Simulation summary

Calculations on orthorhombic CaPdSnGe (Cmc2₁) with PET-MAD-S 1.6 (machine-learned potential) yield a shear modulus (Hill average) of 30.79 GPa, a Young's modulus (Hill average) of 79.92 GPa, a highest zone-centre vibration of the computed cell of 204.5 cm⁻¹, an energy of mixing from CaPdSn2 and CaPdGe2 in the Cmcm structure of 13.39 meV/atom, a Poisson's ratio (Hill average) of 0.298 and a longitudinal speed of sound in a polycrystal of 4.002 km/s.
With DFT-PBEsol, we obtain for CaMg2CdTe3Se (Immm) a mean electron effective mass of 0.22 m_e.
Calculations on the point defect Va_K⁰ (site 1 of 2) in monoclinic ordered KTa₀.₅Nb₀.₅O₃ (Cm) (relative to the pure elements, supercell of 30 atoms) with DFT-PBEsol yield a formation energy of 4.51 eV.
Calculations on a neutral Pb vacancy (next to 3 S and 3 Se) in Mg2Pb3S4Se (C2/m) (30-atom cell) with DFT-PBEsol yield a calculated widest gap near the Fermi level of 0.743 eV and a calculated gap between filled and empty levels of 0.000 eV.
Calculations on orthorhombic NaIn₂I₃ (Immm) with PET-OMat-S (machine-learned potential) yield a formation energy of -0.84 eV/atom.
With SG4, we obtain for tetragonal Pd₁₂AuSn₃ (P4/mmm) a density of states within about 0.4 eV of the Fermi level of 0.749 states/eV per atom.
With DFT-PBEsol, we obtain for the point defect Te_As (site 2 of 4) in monoclinic In₆NPAs₄ (Pm) (1 out of 8) a calculated gap between filled and empty levels of 0.000 eV.
Calculations on rhombohedral La₅Y₃Sb₈ (R3̄m) with DFT-PBEsol yield a calculated gap between filled and empty levels of 0.000 eV.
With EV93, we obtain for the point defect Iᵢ⁰ in monoclinic Rb₂CoI₄ (P2₁/m) (28-atom supercell) a net spin moment of the cell of 11 μB and a largest spin moment on one atom of 2.367 μB.
Calculations on the point defect S_B in orthorhombic RuB₂ (Pmmn) (1 out of 16) with optPBE-vdW yield a density of states within about 0.4 eV of the Fermi level of 0.296 states/eV per atom.
Calculations on the tetragonal NiAu(001) surface (P4/nmm) (13.9 Å thick film) with r2SCAN+rVV10 (remark: doubtful) yield a work function of 4.99 eV.
Calculations on the point defect In_Si in triclinic Y₆Si₂SbTe₃ (P1̄) (1 out of 6) with optB88-vdW yield a density of states within about 0.4 eV of the Fermi level of 0.302 states/eV per atom.
With DFT-r2SCAN, we obtain for the point defect W_Mg in chalcopyrite MgGeP₂ (25% W-doped) a lattice constant a of 5.643 Å, a lattice constant c of 10.96 Å, a mean distance from the doped site to its 4 nearest neighbours of 2.330 Å and a change in volume per atom of -0.757 %.
With DFT-HSE06, we obtain for the point defect La_Er in tetragonal ErMn₂Si₂ (I4/mmm) (1 out of 5) (remark: doubtful: the cells may be in different spin or electronic states, so their differences needn't come from the stated change) a density of states within about 0.4 eV of the Fermi level of 0.377 states/eV per atom, a spin polarisation near the Fermi level of -12.69 %, a net spin moment of the cell of 46.42 μB and a largest spin moment on one atom of 3.364 μB.
With PBEsol+DMFT, we obtain for Ta substituting for Y (11-fold site) in Y6NiSb2 (P-62m) (1 in 18) a largest lasting moment of a d shell in the paramagnet of 0.059 μB and a largest instantaneous moment of a d shell of 1.041 μB.
With DFT-PBEsol, we obtain for the (110) surface of Ag4Al (I4/m) (4.5 Å film) a surface energy of 1.27 J/m2.